compound & case & method & remark & energy change on moving the solute from a substitutional site in bulk Ru to the segregation site [eV] \\
\hline
Ag at the (11-22)[1-100] symmetric tilt grain boundary in hcp Ru & substituting on the most compressed Ru site, one solute atom per 0.95 nm² & DFT-r2SCAN & this method missed its lab check & -0.14 \\